DFT results

According to DFT-r2SCAN, the B2 TiRu (111) surface has an E_vac − EF of 3.83 eV.